Simulation summary

When wurtzite GaN with Lu on 33.3% of the cation sites ((0001) film at +2% biaxial strain, one quasi-random Ga32Lu16N48 cell) is calculated with DFT-LDA (remark: not checked against measurements), the static dielectric constant in the c-plane, strain-clamped is 11.22 and the static dielectric constant along c at fixed strain is 14.86. We ran rev-vdW-DF2 on Mo(PF3)2 on Si-terminated Mo5Si3(110) (remark: this method missed its lab check) and found that its formation energy ΔEf with respect to solid molybdenum and gaseous HF, PH3 and H2 is -4.33 eV. When InAs (F-43m) at a substitutional Ca doping level of 5.6×10²⁰ cm⁻³ (In-site dopant fraction x = 3.12%) (non-SOC calculation, ordered array of charge-neutral dopants, undoped r2SCAN+rVV10 cell parameters) is calculated with LAK on r2SCAN geometries (remark: not checked against measurements), the distance of EF below the VB edge is 0.151 eV and the depth of EF below the CB edge is 0.825 eV. When a C atom (bonded to H, O and 2 C) of intact adsorbed GaMe2(OiPr) on low-cristobalite SiO2 (101) facet terminated by single silanols at 4.9/nm² (0.61 nm⁻² coverage) is calculated with PBEsol ΔSCF on r2SCAN+rVV10 geometries (remark: not checked against measurements), the core-level C 1s binding-energy shift (relative to C bonded to H, O and 2 C in gaseous GaMe2(OiPr)) is 0.19 eV. When a free-standing 1.68 nm thick (100) film of PtSi (Pnma) (24 atomic layers, both faces Si-terminated and cut 0.96 Å above the next Pt layer) is calculated with r2SCAN meta-GGA (remark: not checked against measurements), the excess energy with respect to bulk at 0 K is 0.176 eV/atom and the excess energy normalized by the nominal surface area at 0 K is 1.57 J/m2. We ran r2SCAN meta-GGA on the Σ3 (11-1)/(-1-15)[1-10] asymmetric tilt grain boundary in fcc Cu (normal tension at 0 K, lateral dimensions held fixed, 39-site periodic bicrystal, 2.5 Å narrowest, boundaries 14 Å apart, 450 eV basis cutoff, strain taken against the clean bicrystal's length) (remark: not fully relaxed) and found that its largest void radius r_void to the nearest atomic center at ε = 15% is 2.8 angstrom and its maximum sideways shift between adjacent atoms at a strain of 15% is 0.8 angstrom. We ran rev-vdW-DF2 on CHNH on Al-terminated NiAl(100) and found that its q_Bader(ads) is -2.18 e, its Δφ on adsorption at 1.0 nm² per adsorbate is -0.30 eV and its highest harmonic vibrational frequency of the adsorbate is 3352 cm-1. When the P_In–P_In pair in indium phosphide (InP) (charge 0, C1 symmetry, local vibrational mode: the 2nd highest of 15 found about its light atoms) is calculated with PBEsol at r2SCAN's lattice (remark: further local modes may be missing), the vibrational wavenumber in the harmonic approximation using a cell with 64 sites and a single k point is 377 cm-1. We ran RPBE-D3(0) on r2SCAN+rVV10 geometries on one Ne atom on free-standing monolayer 1H-WSe2 with one Se vacancy in the upper face (remark: r2SCAN+rVV10 missed its lab check on the few such cases measured) and found that its ΔE_ads for physisorption on the top side, negative when bound is -0.068 eV. When Co_i in Si (defect charge +1, spin moment 2 μB, concentration 1·10²⁰ cm⁻³, neglecting scattering by free electrons and holes) is calculated with r2SCAN + T-matrix and Boltzmann transport (remark: this method missed its lab check on dopants that give free carriers; leaves out scattering by the defect's spin or reorientation), the lattice thermal conductivity reduction at 300 K is 45 % and the increase in inverse thermal conductivity at 300 K is 5.0 m K/kW. We ran rev-vdW-DF2 on the band of the Mo-Cl stretch of Cl bonded to Mo (one mode per cell) at the reacting site after the step MoO2Cl2 → MoO2Cl* + Cl* on bare cobalt (0001) substrate (simulation cell of 0.8 nm²) (remark: not checked against measurements; the product may have lower forms) and found that its surface-normal component of the infrared intensity per cell is 27 km/mol. When the removal of one surface atom as CF2(g) on diamond(100)-(2×1), with one H on each dimer atom, after replacing 11.9 H per nm² by F (cell area 1.01 nm²) is calculated with rev-vdW-DF2//r2SCAN+rVV10 (remark: not checked against measurements; an upper bound), the energy required for removal at the least strongly held site found, any ligands being taken from the surface is 7.83 eV. We ran HISS on an O3≡Si• dangling bond near the SiO2/Si0.75Ge0.25(110) interface, with the Si0.75Ge0.25 pseudomorphically strained to Si (4.3 Å into the amorphous SiO2 from interface 2, total charge 0, reaction: Si-H + HF → Si-F + H2) (remark: one path at one site in one model; not checked against measurements) and found that its E_rel of the initial state (ref. charge-neutral passivated site alone and free HF) is -0.23 eV, its energy at the top of the reaction barrier, taking the isolated uncharged passivated site plus HF in vacuum as zero is 1.59 eV and its reaction energy for infinitely separated reactants and products is -1.32 eV. We ran HSE06 hybrid DFT on interstitial H near the interface of GeO2 on Ge(111) (6.2 Å into the Ge from interface 1, bonded to 2 Ge at charge +1, bonded to 1 Ge at charge -1) (remark: one site in one model; shallow levels aren't counted) and found that its thermodynamically stable charge state with the Fermi level at the Ge valence band maximum is 1 e and its stable charge state at the Ge CBM is -1 e. When Cu_Hf in 1T-HfS2 (P-3m1) is calculated with HSE06 hybrid DFT (remark: a lower state may be missing; this method missed its lab check on levels), the emission FWHM at 300 K for electron capture in charge state -1 is 0.40 eV. When Sr on Hf's site next to interstitial H in monoclinic HfO2 (P21/c) (charge 0, spin 1/2, about C1 symmetry, nucleus: Sr with 7 O at 2.30 to 2.49 Å and 1 H at 2.75 Å, part of the defect, 2.36 Å from the atom with the most spin) is calculated with HSE06 hybrid DFT (remark: this charge is never the stable one; the isotropic part lacks core polarization), the ⁸⁷Sr principal hyperfine coupling constant of smallest magnitude is -12.4 MHz, the principal HFCC A(⁸⁷Sr), intermediate in magnitude is -12.4 MHz and the largest-magnitude principal value of the ⁸⁷Sr hyperfine tensor is -29.3 MHz. We ran r2SCAN on HSE06 geometries on the C_N–Si_B pair in BN (F-43m) (charge +1, spin 1/2, about C3v symmetry, nucleus: N with 4 B at 1.56 to 1.58 Å, 2.43 Å from the atom with the most spin, mean of 3 alike) (remark: probably depends on the cell's size) and found that its ¹⁴N quadrupole coupling constant e²qQ/h is 0.39 MHz and its net unpaired spin inside the atomic Voronoi polyhedron is 0.057 electrons. When the etch step (*Ge)Si(OH)3 + HF(g) → *GeH + SiF(OH)3(g) (HF breaking the last Si-Ge back bond) on Ge(111) with a single hydrogen atom chemisorbed on each first-layer germanium atom (in-plane cell area of 1.25 nm²) is calculated with RPBE//r2SCAN+rVV10 (remark: not checked against measurements), the initial-state adsorption energy Ead (negative for binding) is -0.25 eV, the ΔE (separated reactants → separated products) is -1.34 eV, the energy of the adsorbed products relative to the separated reactants is -1.14 eV and the E_des of the gaseous product is -0.20 eV. When a Ga atom (neighbours O at 1.82 and 1.97 Å; H at 1.68 Å; nearest metal Zn at 2.76 Å; 1.68 Å from the defect) with the most spin in its sphere at an O vacancy holding one H (charge 0; as H on metal; the missing O was bonded to 1 In, 1 Ga and 1 Zn; nearest metals Ga at 2.1 Å, Zn at 2.2 Å, In at 2.5 Å, Zn at 3.0 Å and Zn at 3.5 Å) in a-In–Ga–Zn–O with cation ratio In:Ga:Zn = 4:2:3 is calculated with LAK on r2SCAN geometries (remark: a learned potential made the glass; it may ionize in a larger cell; this form is never the stable one in HSE06), the integrated s spin density within the atom's PAW sphere is 0.149 electrons, the α minus β p-electron population in the atom's PAW sphere is 0.121 electrons and the l = 2 spin population in the atom's PAW augmentation sphere is -0.003 electrons. We ran LAK ΔSCF on r2SCAN geometries on an In atom (with a share of the trapped electrons; neighbours O at 2.19, 2.24, 2.28 and 2.38 Å; nearest metal In at 2.81 Å; 2.91 Å from the defect) at interstitial H (charge -1; as a hydroxyl; nearest metals Zn at 2.4 Å, In at 2.6 Å, In at 2.9 Å, In at 3.0 Å and In at 3.0 Å) in amorphous In-Zn mixed oxide with a molar In-to-Zn ratio of 5:1 (remark: not checked against measurements; a learned potential made the glass; the structure isn't a minimum in HSE06; it may ionize in a larger cell; metals trap two of the electrons, and in HSE06 such forms are almost never as stable as charge +1; includes a lasting rearrangement of the glass; without the cell's charged background, about 0.2 eV higher per unit of positive charge) and found that its XPS chemical shift ΔEb of the In 3d level relative to its mean in the defect-free film is 0.02 eV. We ran r2SCAN meta-GGA on an O atom (neighbours Ga at 1.86 Å (which has 4 O), Ga at 1.98 Å (5 O), In at 2.18 Å (6 O), In at 2.26 Å (5 O); 3.97 Å from the defect) at an O vacancy (charge 0; the missing O was bonded to 2 In and 1 Ga; nearest metals In at 1.7 Å, In at 1.9 Å, Ga at 2.6 Å, Ga at 3.1 Å and Ga at 3.4 Å) in a-In–Ga–Zn–O with cation ratio In:Ga:Zn = 3:2:1 (remark: not checked against measurements; a learned potential made the glass; with the core hole its sign may differ) and found that its initial-state chemical shift of the O 1s binding energy from its mean in the defect-free film is 0.00 eV and its O 1s binding energy shift in the initial-state approximation, relative to the same atom without the defect is -0.30 eV. We ran harmonic transition-state theory on rev-vdW-DF2 on the acac-release step BHOC(CH3)(CHC(CH3)(O))* ⟶ acac* + BH* at the Rh(100) surface (acac: acetylacetonate) (remark: this method missed its lab check on barriers; a bond is so stretched that an adsorbate may be little more than its pieces; a lower path, on which other bonds change too, may exist; the barrier may be far too high, as the path may not begin at the reactant's lowest pose; further bonds break past the saddle) and found that its 200 °C forward rate constant, log10(k/s⁻¹) is 4.3, its 300 °C forward rate constant, log10(k/s⁻¹) is 6.0 and its 400 °C forward rate constant, log10(k/s⁻¹) is 7.2. We ran r2SCAN+rVV10 on an Al atom (in AlCl2; bonded to 2 Cl, and to 3 Ta of the surface) of the adsorbed product of the step AlCl3 → AlCl2* + Cl* on bare Ta(110) slab (0.81 nm⁻² coverage) (remark: the product may have lower forms) and found that its min. Al-Cl bond distance is 2.10 angstrom, its max. Al-Cl bond distance is 2.34 angstrom, its minimum Al–Ta bond distance to the substrate is 2.70 angstrom, its largest Al(adsorbate)–Ta(surface) bond distance is 3.05 angstrom and its height z (z = 0 at the top heavy atom of the adsorbate-free surface) is 2.3 angstrom. When the Be_Ga–V_As pair in gallium arsenide (GaAs) (spin state with total moment 1 μB for defect charge -1 and 0 μB for defect charge -2) is calculated with DD-r2SCAN (remark: one charge is never the lowest (negative U); the pair isn't bound at some charges), the (2-/-) level relative to the valence band maximum is 1.10 eV and the (2-/-) level's depth below the conduction band minimum is 0.25 eV.